Calculated properties

Crystal  Symmetry  Theory  Result
monoclinic Sn<sub>2</sub>Ca<sub>4</sub>S<sub>3</sub>O<sub>5</sub>  Pm  MACE-MPA-0 (machine-learned potential)  modulus of rigidity (Hill average) 36.96 GPa; Hill-averaged Young's modulus 95.30 GPa; highest Gamma-point phonon wavenumber of the calculated cell 520.1 cm⁻¹; Voigt-Reuss-Hill Poisson ratio ν<sub>VRH</sub> 0.289; isotropic aggregate V<sub>P</sub> 5.699 km s⁻¹; transverse elastic wave velocity in the polycrystal 3.103 km s⁻¹
tetragonal InHg<sub>2</sub>AgSe<sub>4</sub>  I-42m  PET-MAD-S 1.6 (machine-learned potential)  modulus of rigidity (Hill average) 10.58 GPa; Hill-averaged Young's modulus 29.52 GPa; C<sub>11</sub> 54.48 GPa; C<sub>12</sub> 44.81 GPa; C<sub>13</sub> 42.97 GPa; C<sub>33</sub> 54.36 GPa
orthorhombic Al<sub>6</sub>Co<sub>5</sub>  Immm  MACE-MPA-0 (machine-learned potential)  modulus of rigidity (Hill average) 99.57 GPa; Hill-averaged Young's modulus 249.0 GPa; highest Gamma-point phonon wavenumber of the calculated cell 360.3 cm⁻¹; Voigt-Reuss-Hill Poisson ratio ν<sub>VRH</sub> 0.250; isotropic aggregate V<sub>P</sub> 7.334 km s⁻¹; transverse elastic wave velocity in the polycrystal 4.233 km s⁻¹
KRbMnF5  Pmmm  PBEsol  modulus of rigidity (Hill average) 7.77 GPa; Hill-averaged Young's modulus 20.84 GPa; highest Gamma-point phonon wavenumber of the calculated cell 557.4 cm⁻¹; maximum local spin moment 3.644 Bohr magnetons; Voigt-Reuss-Hill Poisson ratio ν<sub>VRH</sub> 0.341; isotropic aggregate V<sub>P</sub> 3.171 km s⁻¹
monoclinic Al<sub>2</sub>Ag<sub>2</sub>SeS<sub>3</sub>  C2  PBEsol  modulus of rigidity (Hill average) 19.61 GPa; Hill-averaged Young's modulus 53.84 GPa; highest Gamma-point phonon wavenumber of the calculated cell 431.9 cm⁻¹; mixing energy relative to AgAlS<sub>2</sub> and AgAlSe<sub>2</sub> in the I-42d structure 3.226 meV per atom; Voigt-Reuss-Hill Poisson ratio ν<sub>VRH</sub> 0.373; isotropic aggregate V<sub>P</sub> 4.748 km s⁻¹
monoclinic Al<sub>4</sub>PbBaO<sub>8</sub>  Pm  SevenNet-l3i5 (machine-learned potential)  modulus of rigidity (Hill average) 37.89 GPa; Hill-averaged Young's modulus 96.44 GPa; highest Gamma-point phonon wavenumber of the calculated cell 854.4 cm⁻¹; mixing energy relative to BaAl<sub>2</sub>O<sub>4</sub> and PbAl<sub>2</sub>O<sub>4</sub> in the Ama2 structure 3.208 meV per atom; Voigt-Reuss-Hill Poisson ratio ν<sub>VRH</sub> 0.273; isotropic aggregate V<sub>P</sub> 5.163 km s⁻¹
Zr5Te2S2  C2/m  PET-OMat-S (machine-learned potential)  modulus of rigidity (Hill average) 39.15 GPa; Hill-averaged Young's modulus 98.81 GPa; highest Gamma-point phonon wavenumber of the calculated cell 301.0 cm⁻¹; mixing energy relative to Zr<sub>5</sub>Te<sub>4</sub> and Zr<sub>5</sub>S<sub>4</sub> in the I4/m structure -5.892 meV per atom; Voigt-Reuss-Hill Poisson ratio ν<sub>VRH</sub> 0.262; isotropic aggregate V<sub>P</sub> 4.381 km s⁻¹
La2Sc4As2S  Cm  SevenNet-l3i5 (machine-learned potential)  modulus of rigidity (Hill average) 23.96 GPa; Hill-averaged Young's modulus 63.63 GPa; highest Gamma-point phonon wavenumber of the calculated cell 309.9 cm⁻¹; mixing energy relative to Sc<sub>6</sub>As<sub>2</sub>S and La<sub>6</sub>As<sub>2</sub>S in the C2/m structure 64.11 meV per atom; Voigt-Reuss-Hill Poisson ratio ν<sub>VRH</sub> 0.328; isotropic aggregate V<sub>P</sub> 4.375 km s⁻¹
MgCoB  P4/nmm  MACE-MPA-0 (machine-learned potential)  modulus of rigidity (Hill average) 66.77 GPa; Hill-averaged Young's modulus 159.4 GPa; C<sub>11</sub> 173.8 GPa; C<sub>12</sub> 34.03 GPa; C<sub>13</sub> 57.55 GPa; C<sub>33</sub> 136.1 GPa
trigonal Cu<sub>2</sub>AgCo<sub>3</sub>  P3m1  PET-OMat-S (machine-learned potential)  modulus of rigidity (Hill average) 58.25 GPa; Hill-averaged Young's modulus 154.7 GPa; C<sub>11</sub> 264.6 GPa; C<sub>12</sub> 121.2 GPa; C<sub>13</sub> 83.56 GPa; C<sub>33</sub> 251.2 GPa
monoclinic Ni<sub>6</sub>CoFe<sub>3</sub>  P2<sub>1</sub>/m  PET-OMat-S (machine-learned potential)  modulus of rigidity (Hill average) 84.47 GPa; Hill-averaged Young's modulus 217.3 GPa; Voigt-Reuss-Hill Poisson ratio ν<sub>VRH</sub> 0.286; isotropic aggregate V<sub>P</sub> 5.694 km s⁻¹; transverse elastic wave velocity in the polycrystal 3.116 km s⁻¹; Debye temperature (elastic) 464.5 K
rhombohedral Na<sub>3</sub>K<sub>3</sub>As<sub>2</sub>PH<sub>3</sub>  R3  PET-MAD-S 1.6 (machine-learned potential)  modulus of rigidity (Hill average) 8.74 GPa; Hill-averaged Young's modulus 22.68 GPa; highest Gamma-point phonon wavenumber of the calculated cell 2204 cm⁻¹; mixing energy relative to KNaPH and KNaAsH in the P3m1 structure 0.464 meV per atom; Voigt-Reuss-Hill Poisson ratio ν<sub>VRH</sub> 0.297; isotropic aggregate V<sub>P</sub> 3.741 km s⁻¹
Sn2Si5GeC2  Cm  PET-OMAD-S (machine-learned potential)  modulus of rigidity (Hill average) 31.57 GPa; Hill-averaged Young's modulus 84.33 GPa; highest Gamma-point phonon wavenumber of the calculated cell 852.1 cm⁻¹; Voigt-Reuss-Hill Poisson ratio ν<sub>VRH</sub> 0.336; isotropic aggregate V<sub>P</sub> 5.369 km s⁻¹; transverse elastic wave velocity in the polycrystal 2.670 km s⁻¹
Pt2GeSi  Pmc21  MACE-MPA-0 (machine-learned potential)  modulus of rigidity (Hill average) 53.81 GPa; Hill-averaged Young's modulus 146.0 GPa; Voigt-Reuss-Hill Poisson ratio ν<sub>VRH</sub> 0.357; isotropic aggregate V<sub>P</sub> 4.347 km s⁻¹; transverse elastic wave velocity in the polycrystal 2.052 km s⁻¹; Debye temperature (elastic) 273.2 K
monoclinic Al<sub>4</sub>InAsPSb<sub>3</sub>  Cm  PET-MAD-S 1.6+D3(BJ) (machine-learned potential)  modulus of rigidity (Hill average) 31.06 GPa; Hill-averaged Young's modulus 79.15 GPa; highest Gamma-point phonon wavenumber of the calculated cell 398.5 cm⁻¹; mixing energy relative to InAl<sub>4</sub>As<sub>2</sub>Sb<sub>3</sub> and InAl<sub>4</sub>P<sub>2</sub>Sb<sub>3</sub> in the Cm structure 0.415 meV per atom; Voigt-Reuss-Hill Poisson ratio ν<sub>VRH</sub> 0.274; estimated Vickers hardness (empirical correlation) 4.691 GPa
monoclinic Sn<sub>2</sub>MgNa<sub>6</sub>  C2/m  MACE-MPA-0 (machine-learned potential)  modulus of rigidity (Hill average) 7.79 GPa; Hill-averaged Young's modulus 20.03 GPa; Voigt-Reuss-Hill Poisson ratio ν<sub>VRH</sub> 0.286; isotropic aggregate V<sub>P</sub> 3.233 km s⁻¹; transverse elastic wave velocity in the polycrystal 1.771 km s⁻¹; Debye temperature (elastic) 189.9 K
tetragonal Ga<sub>2</sub>AuSc<sub>3</sub>  P4/mmm  PET-OMat-S (machine-learned potential)  modulus of rigidity (Hill average) 31.13 GPa; Hill-averaged Young's modulus 83.00 GPa; C<sub>11</sub> 98.57 GPa; C<sub>12</sub> 78.64 GPa; C<sub>13</sub> 74.31 GPa; C<sub>33</sub> 95.51 GPa
In3GaAsPSb2  Amm2  PBEsol  modulus of rigidity (Hill average) 25.10 GPa; Hill-averaged Young's modulus 64.82 GPa; highest Gamma-point phonon wavenumber of the calculated cell 281.8 cm⁻¹; mixing energy relative to In<sub>3</sub>GaAs<sub>2</sub>Sb<sub>2</sub> and In<sub>3</sub>GaP<sub>2</sub>Sb<sub>2</sub> in the Amm2 structure 10.87 meV per atom; Voigt-Reuss-Hill Poisson ratio ν<sub>VRH</sub> 0.291; estimated Vickers hardness (empirical correlation) 3.791 GPa
triclinic Sb<sub>4</sub>Te<sub>4</sub>Se<sub>3</sub>S  P1  PBEsol  modulus of rigidity (Hill average) 11.38 GPa; Hill-averaged Young's modulus 29.03 GPa; highest Gamma-point phonon wavenumber of the calculated cell 297.3 cm⁻¹; mixing energy relative to SbTeSe and SbTeS in the C2/m structure 1.988 meV per atom; Voigt-Reuss-Hill Poisson ratio ν<sub>VRH</sub> 0.275; isotropic aggregate V<sub>P</sub> 2.459 km s⁻¹
monoclinic PdP<sub>2</sub>S<sub>6</sub>  C2  PET-MAD-S 1.6+D3(BJ) (machine-learned potential)  modulus of rigidity (Hill average) 18.84 GPa; Hill-averaged Young's modulus 47.13 GPa; Voigt-Reuss-Hill Poisson ratio ν<sub>VRH</sub> 0.251
tetragonal YSr<sub>4</sub>Te<sub>5</sub>  I4/m  PET-OMAD-S (machine-learned potential)  modulus of rigidity (Hill average) 23.19 GPa; Hill-averaged Young's modulus 57.88 GPa; C<sub>11</sub> 85.76 GPa; C<sub>12</sub> 18.95 GPa; C<sub>13</sub> 9.19 GPa; C<sub>33</sub> 97.84 GPa
orthorhombic Al<sub>7</sub>NiTi<sub>4</sub>  Immm  MACE-MPA-0 (machine-learned potential)  modulus of rigidity (Hill average) 77.78 GPa; Hill-averaged Young's modulus 195.8 GPa; Voigt-Reuss-Hill Poisson ratio ν<sub>VRH</sub> 0.259; isotropic aggregate V<sub>P</sub> 7.757 km s⁻¹; transverse elastic wave velocity in the polycrystal 4.426 km s⁻¹; Debye temperature (elastic) 589.9 K
tetragonal Ni<sub>11</sub>CoFe<sub>4</sub>  P4/mmm  EAM (force field)  modulus of rigidity (Hill average) 68.36 GPa; Hill-averaged Young's modulus 179.4 GPa; C<sub>11</sub> 201.0 GPa; C<sub>12</sub> 139.2 GPa; C<sub>13</sub> 138.7 GPa; C<sub>33</sub> 200.4 GPa
triclinic Cd<sub>2</sub>Ba<sub>2</sub>SeS<sub>3</sub>O<sub>16</sub>  P1  MACE-MPA-0 (machine-learned potential)  modulus of rigidity (Hill average) 22.12 GPa; Hill-averaged Young's modulus 56.69 GPa; highest Gamma-point phonon wavenumber of the calculated cell 1075 cm⁻¹; mixing energy relative to BaCdS<sub>2</sub>O<sub>8</sub> and BaCdSe<sub>2</sub>O<sub>8</sub> in the R-3 structure 1.500 meV per atom; Voigt-Reuss-Hill Poisson ratio ν<sub>VRH</sub> 0.281; isotropic aggregate V<sub>P</sub> 4.054 km s⁻¹